Computed values

[hybrid DFT (HSE06)] Pb2Cr3As2O2 [I-4m2], ε_biax = -3% in the (001) plane (remark: doubtful: it relaxed to a cell whose proportions differ from the given one's by over 8%): calculated band gap = 0.00 eV